{"compound": "CdO", "space_group": "Fm-3m, no. 225", "system": "O-site Br (Br_O), sublattice concentration 1/16", "method": "PBEsol+D3(BJ)", "density of states within about 0.4 eV of the Fermi level [states/eV per atom]": 0.039}